crystal & symmetry & functional & film's extinction coefficient k at 532 nm & film's refractive index n at 532 nm \\
\hline
Tl$_{2}$Ta$_{4}$O$_{11}$ & C2/c & r²SCAN with the gap of HSE06, with independent particles & 0.00 & 2.50 \\
ordered LaZr$_{0.5}$Ti$_{0.5}$O$_{2}$N & P2$_{1}$ & r²SCAN with the gap of HSE06, with independent particles & 0.00 & 2.65 \\